Calculated properties

## rhombohedral ordered CaHg0.5Zn0.5Se2 [R3m], cell parameters taken from Ca2HgZnS4
PBEsol results
remark: doubtful
direction-averaged optical dielectric constant: 6.639
n∞ (orientational average): 2.577